Relaxed structures from a DFT study of As on Si's site at the Si core of the Frank partial of vacancy type in SiC (P63mc)

They can include metastable forms and reference structures, such as a clean host or a free molecule. Learned potentials proposed many of the starting structures, and made any amorphous part.

The defect in the perfect supercell (AsC384Si383), relaxed in r2SCAN:
768
Lattice="15.992 -20.1532 0 15.992 20.1532 0 0 0 12.3107" pbc="T T T"
C 15.992 -18.222 0
Si 17.797 -17.615 0
C 17.768 -15.735 0.003
Si 15.991 -15.108 0.003
C 10.661 -13.227 0
C 15.992 -13.225 0.001
C 21.323 -13.227 0.001
Si 14.214 -12.593 0
Si 19.547 -12.594 0
C 10.662 -8.189 0
C 15.992 -8.188 0
C 21.323 -8.189 -0.001
Si 7.108 -7.559 0
Si 12.438 -7.557 0
Si 17.769 -7.557 0
Si 23.099 -7.558 0
C 7.107 -5.664 0.002
C 12.438 -5.663 0.001
C 17.768 -5.663 0.001
C 23.098 -5.664 0.001
Si 5.332 -5.042 0.002
Si 10.662 -5.04 0.001
Si 15.991 -5.039 0.001
Si 21.321 -5.04 0.001
Si 26.65 -5.043 0.001
C 5.332 -3.152 0.001
C 10.662 -3.151 0.001
C 15.992 -3.151 0
C 21.322 -3.151 0
C 26.652 -3.152 -0.001
Si 3.559 -2.526 0
Si 8.887 -2.52 0.001
Si 14.216 -2.519 0
Si 19.545 -2.52 0
Si 24.873 -2.521 -0.001
C 14.216 -0.625 -0.001
Si 10.664 -0.001 -0.001
Si 15.993 -0.001 -0.001
C 5.333 1.888 0
C 10.662 1.887 0
C 15.992 1.887 0
C 21.322 1.887 -0.001
Si 7.113 2.52 0.001
Si 12.439 2.518 0
Si 17.768 2.518 0
Si 23.097 2.519 -0.001
Si 28.423 2.524 -0.001
C 7.107 4.413 0.002
C 12.438 4.413 0.002
C 17.768 4.413 0.001
C 23.098 4.413 0.001
C 28.429 4.414 0.002
Si 5.332 5.04 0.002
Si 10.662 5.037 0.002
Si 15.991 5.036 0.001
Si 21.321 5.037 0.001
Si 26.649 5.04 0.001
C 10.661 6.926 0.001
C 15.992 6.925 0
C 21.322 6.925 0
Si 8.885 7.557 0
Si 14.215 7.555 0
Si 19.545 7.556 0
Si 24.875 7.557 0
Si 10.662 10.074 -0.001
Si 21.324 10.074 -0.001
C 10.661 11.963 -0.001
C 15.992 11.963 0
C 21.323 11.963 0
Si 12.437 12.591 0
Si 17.769 12.591 0
C 12.436 14.488 0.002
C 17.768 14.489 0.002
Si 15.991 15.103 0.002
C 15.992 17.007 0
C 15.102 -15.735 1.542
Si 13.321 -15.109 1.541
Si 18.66 -15.11 1.544
C 13.326 -13.225 1.539
C 18.657 -13.225 1.54
Si 11.548 -12.594 1.539
Si 16.881 -12.592 1.54
C 11.55 -10.701 1.537
C 16.881 -10.7 1.537
C 22.212 -10.701 1.538
Si 7.997 -10.078 1.538
Si 13.327 -10.076 1.538
Si 18.658 -10.076 1.538
C 7.997 -8.189 1.539
C 13.327 -8.188 1.538
C 18.657 -8.189 1.538
C 23.988 -8.189 1.538
Si 9.773 -7.558 1.539
Si 15.103 -7.557 1.539
Si 20.434 -7.558 1.539
Si 25.764 -7.56 1.539
C 9.773 -5.663 1.54
C 15.103 -5.663 1.54
C 20.433 -5.663 1.54
C 25.763 -5.664 1.54
Si 7.997 -5.041 1.541
Si 13.326 -5.039 1.54
Si 18.656 -5.039 1.54
Si 23.986 -5.04 1.54
C 2.668 -3.154 1.541
C 7.997 -3.151 1.54
C 13.327 -3.151 1.539
C 18.657 -3.151 1.539
C 23.987 -3.151 1.538
C 29.316 -3.154 1.54
Si 6.223 -2.522 1.54
Si 11.551 -2.52 1.539
Si 16.88 -2.52 1.539
Si 22.209 -2.52 1.538
Si 27.537 -2.524 1.538
C 6.222 -0.626 1.537
C 11.551 -0.625 1.538
C 16.881 -0.625 1.537
C 22.212 -0.625 1.537
C 27.541 -0.627 1.535
Si 2.699 0.006 1.541
Si 8.001 -0.001 1.538
Si 13.328 -0.001 1.538
Si 18.657 -0.001 1.537
Si 23.986 -0.001 1.537
C 2.667 1.889 1.54
C 7.997 1.887 1.539
C 13.327 1.887 1.539
C 18.657 1.887 1.538
C 23.987 1.887 1.537
C 29.317 1.889 1.538
Si 4.452 2.523 1.541
Si 9.775 2.519 1.539
Si 15.104 2.518 1.539
Si 20.433 2.518 1.538
Si 25.761 2.52 1.538
C 4.441 4.414 1.542
C 9.772 4.413 1.541
C 15.103 4.413 1.54
C 20.433 4.413 1.54
C 25.764 4.413 1.54
Si 7.997 5.038 1.541
Si 13.326 5.036 1.54
Si 18.656 5.036 1.54
Si 23.985 5.038 1.54
C 7.996 6.926 1.54
C 13.327 6.925 1.539
C 18.657 6.925 1.539
C 23.988 6.926 1.539
Si 6.22 7.558 1.539
Si 11.55 7.556 1.539
Si 16.88 7.555 1.539
Si 22.21 7.556 1.539
C 11.55 9.451 1.538
C 16.881 9.451 1.537
C 22.212 9.451 1.537
Si 7.997 10.075 1.538
Si 13.327 10.073 1.538
Si 18.658 10.073 1.538
C 13.326 11.963 1.539
C 18.658 11.963 1.539
Si 15.103 12.59 1.539
Si 20.436 12.592 1.539
C 15.102 14.489 1.541
C 20.435 14.488 1.541
Si 13.323 15.105 1.542
Si 18.66 15.105 1.542
Si 16.886 17.601 1.546
Si 15.089 -17.615 1.562
C 0.908 -0.638 1.565
Si 29.3 0.007 1.559
C 15.993 -18.264 3.078
Si 17.772 -17.629 3.082
C 17.768 -15.739 3.08
Si 15.992 -15.109 3.084
C 10.661 -13.227 3.078
C 15.992 -13.225 3.078
C 21.323 -13.227 3.078
Si 14.214 -12.593 3.078
Si 19.547 -12.594 3.079
C 8.885 -10.702 3.076
C 14.216 -10.701 3.076
C 19.547 -10.701 3.076
Si 10.662 -10.077 3.076
Si 15.993 -10.076 3.076
Si 21.324 -10.077 3.076
C 10.662 -8.189 3.078
C 15.992 -8.188 3.077
C 21.323 -8.189 3.077
Si 7.108 -7.559 3.078
Si 12.438 -7.557 3.078
Si 17.769 -7.557 3.078
Si 23.099 -7.558 3.078
C 7.107 -5.664 3.079
C 12.438 -5.663 3.079
C 17.768 -5.663 3.079
C 23.098 -5.664 3.079
Si 5.332 -5.042 3.08
Si 10.662 -5.04 3.079
Si 15.991 -5.039 3.079
Si 21.321 -5.04 3.079
Si 26.65 -5.042 3.079
C 5.332 -3.152 3.079
C 10.662 -3.151 3.078
C 15.992 -3.151 3.078
C 21.322 -3.151 3.077
C 26.653 -3.152 3.077
Si 3.558 -2.525 3.081
Si 8.887 -2.52 3.078
Si 14.215 -2.52 3.078
Si 19.545 -2.52 3.077
Si 24.874 -2.521 3.077
C 3.557 -0.628 3.078
C 8.886 -0.625 3.077
C 14.216 -0.625 3.076
C 19.546 -0.625 3.076
C 24.877 -0.626 3.075
C 30.208 -0.627 3.075
Si 5.34 0 3.077
Si 10.664 -0.001 3.077
Si 15.993 -0.001 3.076
Si 21.322 -0.001 3.076
Si 26.648 0 3.078
Si 31.974 0.007 3.102
C 5.332 1.887 3.079
C 10.662 1.887 3.078
C 15.992 1.887 3.077
C 21.322 1.887 3.076
C 26.652 1.887 3.076
Si 7.112 2.519 3.079
Si 12.439 2.518 3.078
Si 17.768 2.518 3.077
Si 23.097 2.519 3.077
Si 28.423 2.523 3.082
C 7.107 4.413 3.08
C 12.438 4.413 3.079
C 17.768 4.413 3.079
C 23.098 4.413 3.079
C 28.429 4.414 3.08
Si 5.332 5.039 3.081
Si 10.662 5.037 3.079
Si 15.991 5.036 3.079
Si 21.321 5.037 3.078
Si 26.649 5.039 3.079
C 10.661 6.925 3.078
C 15.992 6.925 3.078
C 21.322 6.925 3.078
Si 8.885 7.557 3.078
Si 14.215 7.555 3.078
Si 19.545 7.556 3.078
Si 24.875 7.558 3.077
C 8.885 9.451 3.076
C 14.216 9.451 3.076
C 19.547 9.451 3.076
Si 10.662 10.074 3.076
Si 15.993 10.073 3.077
Si 21.324 10.074 3.076
C 10.661 11.963 3.077
C 15.992 11.963 3.078
C 21.323 11.963 3.078
Si 12.437 12.592 3.078
Si 17.769 12.591 3.078
C 12.436 14.488 3.08
C 17.768 14.488 3.08
Si 15.99 15.105 3.082
C 15.991 16.999 3.08
Si 14.213 17.627 3.079
Si 15.1 -17.629 4.622
C 15.102 -15.739 4.62
Si 13.324 -15.112 4.619
Si 18.659 -15.113 4.62
C 13.326 -13.226 4.617
C 18.657 -13.226 4.617
Si 11.549 -12.595 4.617
Si 16.881 -12.593 4.617
C 11.55 -10.701 4.615
C 16.881 -10.701 4.615
C 22.212 -10.701 4.615
Si 7.997 -10.078 4.615
Si 13.327 -10.076 4.615
Si 18.658 -10.076 4.615
C 7.996 -8.189 4.616
C 13.327 -8.189 4.616
C 18.657 -8.189 4.616
C 23.988 -8.189 4.616
Si 9.773 -7.558 4.617
Si 15.104 -7.557 4.616
Si 20.434 -7.558 4.616
Si 25.764 -7.56 4.616
C 9.773 -5.663 4.618
C 15.103 -5.663 4.618
C 20.433 -5.663 4.617
C 25.763 -5.664 4.618
Si 7.997 -5.04 4.618
Si 13.326 -5.039 4.618
Si 18.656 -5.039 4.617
Si 23.986 -5.04 4.617
C 2.666 -3.152 4.618
C 7.997 -3.151 4.617
C 13.327 -3.151 4.617
C 18.657 -3.151 4.616
C 23.987 -3.151 4.616
C 29.318 -3.152 4.616
Si 6.222 -2.521 4.618
Si 11.551 -2.52 4.617
Si 16.88 -2.52 4.616
Si 22.21 -2.52 4.616
Si 27.54 -2.522 4.616
C 0.893 -0.627 4.614
C 6.221 -0.626 4.615
C 11.551 -0.625 4.615
C 16.881 -0.625 4.615
C 22.212 -0.625 4.614
C 27.542 -0.626 4.613
Si 2.671 0.001 4.617
Si 8 -0.001 4.616
Si 13.328 -0.001 4.615
Si 18.657 -0.001 4.615
Si 23.986 -0.001 4.614
Si 29.314 0 4.619
C 2.667 1.888 4.617
C 7.997 1.887 4.617
C 13.327 1.887 4.616
C 18.657 1.887 4.616
C 23.987 1.887 4.615
C 29.318 1.888 4.616
Si 4.446 2.521 4.618
Si 9.775 2.519 4.617
Si 15.104 2.518 4.616
Si 20.433 2.518 4.616
Si 25.761 2.52 4.616
C 4.442 4.413 4.619
C 9.772 4.413 4.618
C 15.103 4.413 4.618
C 20.433 4.413 4.617
C 25.763 4.413 4.618
Si 7.997 5.038 4.619
Si 13.326 5.036 4.618
Si 18.656 5.036 4.617
Si 23.985 5.038 4.618
C 7.996 6.926 4.617
C 13.327 6.925 4.617
C 18.657 6.925 4.617
C 23.988 6.926 4.616
Si 6.22 7.558 4.617
Si 11.55 7.556 4.617
Si 16.88 7.555 4.616
Si 22.21 7.556 4.616
C 11.55 9.451 4.615
C 16.881 9.45 4.615
C 22.212 9.451 4.615
Si 7.997 10.075 4.615
Si 13.327 10.073 4.615
Si 18.658 10.073 4.615
C 13.326 11.963 4.617
C 18.658 11.963 4.617
Si 15.103 12.591 4.617
Si 20.435 12.593 4.617
C 15.101 14.487 4.619
C 20.434 14.489 4.619
Si 13.324 15.11 4.619
Si 18.658 15.109 4.619
Si 16.884 17.628 4.618
C 15.993 -18.266 6.154
Si 17.77 -17.632 6.156
C 17.768 -15.739 6.158
Si 15.992 -15.112 6.158
C 10.661 -13.227 6.155
C 15.992 -13.226 6.156
C 21.323 -13.227 6.156
Si 14.215 -12.594 6.155
Si 19.547 -12.594 6.156
C 8.885 -10.702 6.154
C 14.216 -10.701 6.154
C 19.547 -10.701 6.154
Si 10.662 -10.077 6.154
Si 15.992 -10.076 6.154
Si 21.324 -10.077 6.154
C 10.662 -8.189 6.155
C 15.992 -8.188 6.155
C 21.323 -8.189 6.155
Si 7.108 -7.559 6.155
Si 12.438 -7.557 6.155
Si 17.769 -7.557 6.155
Si 23.099 -7.558 6.155
C 7.107 -5.664 6.157
C 12.438 -5.663 6.157
C 17.768 -5.663 6.156
C 23.098 -5.664 6.156
Si 5.332 -5.042 6.157
Si 10.662 -5.04 6.157
Si 15.991 -5.039 6.156
Si 21.321 -5.039 6.156
Si 26.651 -5.042 6.156
C 5.332 -3.152 6.156
C 10.662 -3.151 6.156
C 15.992 -3.151 6.155
C 21.322 -3.151 6.155
C 26.652 -3.152 6.155
Si 3.557 -2.522 6.156
Si 8.886 -2.52 6.156
Si 14.215 -2.52 6.155
Si 19.545 -2.52 6.155
Si 24.874 -2.521 6.154
C 3.556 -0.626 6.153
C 8.886 -0.626 6.154
C 14.216 -0.625 6.154
C 19.546 -0.625 6.154
C 24.877 -0.626 6.153
C 30.209 -0.626 6.152
Si -0.001 0 6.152
Si 5.335 -0.001 6.154
Si 10.664 -0.001 6.154
Si 15.993 -0.001 6.154
Si 21.322 -0.001 6.153
Si 26.65 -0.001 6.152
C 5.332 1.887 6.156
C 10.662 1.887 6.155
C 15.992 1.887 6.155
C 21.322 1.887 6.154
C 26.652 1.888 6.154
Si 7.11 2.519 6.156
Si 12.439 2.518 6.155
Si 17.768 2.518 6.155
Si 23.097 2.519 6.154
Si 28.426 2.521 6.154
C 7.107 4.413 6.157
C 12.438 4.413 6.157
C 17.768 4.413 6.156
C 23.098 4.413 6.156
C 28.429 4.414 6.157
Si 5.332 5.039 6.157
Si 10.662 5.037 6.157
Si 15.991 5.036 6.156
Si 21.321 5.037 6.156
Si 26.65 5.039 6.157
C 10.661 6.925 6.156
C 15.992 6.925 6.155
C 21.322 6.925 6.155
Si 8.885 7.557 6.156
Si 14.215 7.555 6.155
Si 19.545 7.556 6.155
Si 24.875 7.557 6.155
C 8.885 9.451 6.154
C 14.216 9.45 6.154
C 19.547 9.451 6.154
Si 10.662 10.074 6.154
Si 15.993 10.073 6.154
Si 21.323 10.074 6.154
C 10.661 11.963 6.155
C 15.992 11.963 6.155
C 21.323 11.963 6.155
Si 12.437 12.593 6.155
Si 17.769 12.592 6.155
C 12.436 14.489 6.157
C 17.768 14.488 6.157
Si 15.991 15.109 6.157
C 15.992 17 6.155
Si 14.214 17.63 6.154
Si 15.1 -17.63 7.689
C 15.102 -15.739 7.697
Si 13.324 -15.112 7.695
Si 18.659 -15.113 7.695
C 13.326 -13.226 7.694
C 18.657 -13.226 7.695
Si 11.549 -12.594 7.694
Si 16.881 -12.593 7.694
C 11.551 -10.701 7.693
C 16.881 -10.701 7.693
C 22.212 -10.701 7.693
Si 7.997 -10.078 7.693
Si 13.327 -10.076 7.692
Si 18.658 -10.076 7.693
C 7.996 -8.189 7.694
C 13.327 -8.188 7.694
C 18.657 -8.188 7.694
C 23.988 -8.189 7.694
Si 9.773 -7.558 7.694
Si 15.103 -7.557 7.694
Si 20.434 -7.558 7.694
Si 25.764 -7.56 7.694
C 9.773 -5.663 7.696
C 15.103 -5.663 7.695
C 20.433 -5.663 7.695
C 25.763 -5.664 7.695
Si 7.997 -5.041 7.696
Si 13.326 -5.039 7.695
Si 18.656 -5.039 7.695
Si 23.986 -5.04 7.695
C 2.666 -3.152 7.695
C 7.997 -3.151 7.695
C 13.327 -3.151 7.695
C 18.657 -3.151 7.694
C 23.987 -3.151 7.693
C 29.318 -3.152 7.693
Si 6.222 -2.521 7.694
Si 11.551 -2.52 7.695
Si 16.88 -2.52 7.694
Si 22.209 -2.52 7.693
Si 27.539 -2.522 7.692
C 0.893 -0.628 7.689
C 6.221 -0.626 7.692
C 11.551 -0.625 7.693
C 16.881 -0.625 7.693
C 22.211 -0.625 7.692
C 27.542 -0.626 7.691
Si 2.671 0.001 7.689
Si 8 -0.001 7.693
Si 13.328 -0.001 7.693
Si 18.657 -0.001 7.693
Si 23.986 -0.001 7.691
Si 29.314 0 7.686
C 2.666 1.887 7.694
C 7.997 1.887 7.694
C 13.327 1.887 7.694
C 18.657 1.887 7.693
C 23.987 1.887 7.693
C 29.318 1.888 7.692
Si 4.446 2.521 7.694
Si 9.775 2.519 7.695
Si 15.104 2.518 7.694
Si 20.433 2.518 7.693
Si 25.761 2.52 7.692
C 4.441 4.413 7.697
C 9.772 4.413 7.696
C 15.103 4.413 7.695
C 20.433 4.413 7.695
C 25.763 4.413 7.695
Si 7.997 5.038 7.696
Si 13.326 5.036 7.695
Si 18.656 5.036 7.695
Si 23.985 5.038 7.695
C 7.996 6.926 7.695
C 13.326 6.925 7.695
C 18.657 6.925 7.694
C 23.988 6.926 7.694
Si 6.22 7.558 7.694
Si 11.55 7.556 7.694
Si 16.88 7.555 7.694
Si 22.21 7.556 7.694
C 11.55 9.451 7.693
C 16.881 9.45 7.693
C 22.212 9.451 7.693
Si 7.997 10.075 7.693
Si 13.327 10.073 7.693
Si 18.658 10.073 7.693
C 13.326 11.963 7.694
C 18.658 11.963 7.694
Si 15.103 12.591 7.694
Si 20.435 12.593 7.694
C 15.102 14.487 7.695
C 20.434 14.489 7.696
Si 13.325 15.11 7.695
Si 18.658 15.109 7.695
Si 16.883 17.628 7.691
C 15.992 -18.265 9.231
Si 17.772 -17.629 9.229
C 17.768 -15.739 9.236
Si 15.993 -15.109 9.232
C 10.661 -13.227 9.233
C 15.992 -13.225 9.233
C 21.323 -13.227 9.234
Si 14.214 -12.593 9.232
Si 19.547 -12.594 9.232
C 8.885 -10.702 9.231
C 14.216 -10.7 9.231
C 19.547 -10.701 9.231
Si 10.662 -10.077 9.231
Si 15.993 -10.075 9.231
Si 21.324 -10.077 9.232
C 10.662 -8.189 9.233
C 15.992 -8.188 9.233
C 21.323 -8.189 9.232
Si 7.108 -7.559 9.233
Si 12.438 -7.557 9.233
Si 17.769 -7.557 9.233
Si 23.099 -7.558 9.233
C 7.107 -5.664 9.235
C 12.438 -5.663 9.234
C 17.768 -5.663 9.234
C 23.098 -5.664 9.234
Si 5.332 -5.042 9.234
Si 10.662 -5.04 9.234
Si 15.991 -5.039 9.234
Si 21.321 -5.04 9.234
Si 26.65 -5.042 9.234
C 5.332 -3.152 9.234
C 10.662 -3.151 9.234
C 15.992 -3.151 9.233
C 21.322 -3.151 9.233
C 26.652 -3.152 9.232
Si 3.558 -2.525 9.23
Si 8.886 -2.52 9.233
Si 14.215 -2.52 9.233
Si 19.545 -2.52 9.232
Si 24.873 -2.521 9.232
C 3.557 -0.628 9.227
C 8.886 -0.625 9.232
C 14.216 -0.625 9.232
C 19.546 -0.625 9.231
C 24.876 -0.626 9.23
C 30.208 -0.627 9.228
Si 5.339 0 9.229
Si 10.664 -0.001 9.232
Si 15.993 -0.001 9.232
Si 21.322 -0.001 9.231
Si 26.648 0 9.227
Si 31.975 0.006 9.202
C 5.332 1.887 9.233
C 10.662 1.887 9.233
C 15.992 1.887 9.233
C 21.322 1.887 9.232
C 26.652 1.887 9.231
Si 7.111 2.519 9.233
Si 12.439 2.518 9.233
Si 17.768 2.518 9.232
Si 23.097 2.519 9.232
Si 28.423 2.523 9.227
C 7.107 4.413 9.235
C 12.438 4.413 9.234
C 17.768 4.413 9.234
C 23.098 4.413 9.234
C 28.428 4.414 9.235
Si 5.332 5.039 9.234
Si 10.662 5.037 9.235
Si 15.991 5.036 9.234
Si 21.321 5.037 9.234
Si 26.649 5.039 9.234
C 10.661 6.925 9.233
C 15.992 6.925 9.233
C 21.322 6.925 9.233
Si 8.885 7.557 9.233
Si 14.215 7.555 9.233
Si 19.545 7.556 9.233
Si 24.875 7.558 9.233
C 8.885 9.451 9.232
C 14.216 9.451 9.232
C 19.547 9.451 9.232
Si 10.662 10.074 9.232
Si 15.993 10.073 9.232
Si 21.324 10.074 9.232
C 10.661 11.963 9.232
C 15.992 11.963 9.233
C 21.323 11.963 9.233
Si 12.437 12.592 9.232
Si 17.769 12.591 9.233
C 12.436 14.488 9.234
C 17.768 14.488 9.235
Si 15.99 15.105 9.232
C 15.991 16.999 9.23
Si 14.213 17.627 9.23
Si 15.09 -17.616 10.749
C 0.909 -0.639 10.736
Si 29.3 0.006 10.745
C 15.102 -15.735 10.774
Si 13.321 -15.11 10.773
Si 18.66 -15.11 10.771
C 13.326 -13.225 10.772
C 18.657 -13.225 10.772
Si 11.548 -12.594 10.771
Si 16.881 -12.592 10.771
C 11.551 -10.701 10.77
C 16.881 -10.7 10.77
C 22.212 -10.701 10.77
Si 7.997 -10.078 10.771
Si 13.327 -10.076 10.77
Si 18.658 -10.076 10.77
C 7.996 -8.189 10.772
C 13.327 -8.188 10.771
C 18.657 -8.188 10.771
C 23.988 -8.189 10.771
Si 9.773 -7.558 10.772
Si 15.103 -7.557 10.772
Si 20.434 -7.558 10.772
Si 25.764 -7.56 10.771
C 9.773 -5.663 10.773
C 15.103 -5.663 10.773
C 20.433 -5.663 10.773
C 25.763 -5.664 10.773
Si 7.997 -5.041 10.773
Si 13.326 -5.039 10.773
Si 18.656 -5.039 10.773
Si 23.986 -5.04 10.773
C 2.669 -3.155 10.772
C 7.997 -3.151 10.773
C 13.327 -3.151 10.772
C 18.657 -3.151 10.772
C 23.987 -3.151 10.771
C 29.316 -3.154 10.77
Si 6.222 -2.522 10.772
Si 11.551 -2.52 10.772
Si 16.88 -2.52 10.772
Si 22.209 -2.52 10.771
Si 27.536 -2.524 10.77
C 6.221 -0.626 10.769
C 11.551 -0.625 10.771
C 16.881 -0.625 10.771
C 22.211 -0.625 10.77
C 27.54 -0.627 10.769
Si 2.699 0.006 10.764
Si 8.001 -0.001 10.77
Si 13.328 -0.001 10.771
Si 18.657 -0.001 10.77
Si 23.986 -0.001 10.769
C 2.667 1.889 10.771
C 7.997 1.887 10.772
C 13.327 1.887 10.772
C 18.657 1.887 10.771
C 23.987 1.887 10.77
C 29.317 1.889 10.77
Si 4.451 2.523 10.771
Si 9.775 2.519 10.772
Si 15.104 2.518 10.772
Si 20.433 2.518 10.771
Si 25.761 2.52 10.77
C 4.441 4.414 10.774
C 9.772 4.413 10.774
C 15.103 4.413 10.773
C 20.433 4.413 10.773
C 25.763 4.413 10.773
Si 7.997 5.038 10.774
Si 13.326 5.036 10.773
Si 18.656 5.036 10.773
Si 23.985 5.038 10.773
C 7.996 6.926 10.773
C 13.326 6.925 10.772
C 18.657 6.925 10.772
C 23.988 6.926 10.772
Si 6.22 7.558 10.772
Si 11.55 7.556 10.772
Si 16.88 7.555 10.772
Si 22.21 7.556 10.771
C 11.55 9.451 10.771
C 16.881 9.45 10.77
C 22.212 9.451 10.77
Si 7.997 10.075 10.771
Si 13.327 10.073 10.771
Si 18.658 10.073 10.771
C 13.326 11.963 10.771
C 18.658 11.963 10.772
Si 15.103 12.59 10.772
Si 20.436 12.592 10.772
C 15.102 14.489 10.774
C 20.435 14.488 10.774
Si 13.323 15.106 10.772
Si 18.66 15.105 10.773
Si 16.887 17.602 10.763
C 8.885 -10.702 12.309
C 14.216 -10.7 12.309
C 19.547 -10.701 12.309
Si 10.662 -10.077 12.309
Si 15.993 -10.075 12.309
Si 21.324 -10.077 12.309
C 3.557 -0.627 12.308
C 8.886 -0.625 12.309
C 19.546 -0.625 12.309
C 24.877 -0.626 12.308
C 30.174 -0.638 12.306
As 0.002 0.005 12.307
Si 5.342 0 12.309
Si 21.322 -0.001 12.309
Si 26.648 0.001 12.308
C 26.652 1.888 12.309
C 8.885 9.451 12.309
C 14.216 9.451 12.309
C 19.547 9.451 12.309
Si 15.993 10.072 12.309
Si 14.205 17.602 12.309
